Simulation summary

* W2NiBeSi2 in Cmcm: r2SCAN B0 269 GPa
* Lu3PdAg2Al3 in P-62m: r2SCAN crystal density 8.65 g cm⁻³, cohesion energy 4.31 eV per atom, density of states at the Fermi level 0.55 per eV per atom